Within HSE06, BaMg₆Si₂As₂ in I4/mmm is found to have a computed bandgap of 0.91 eV.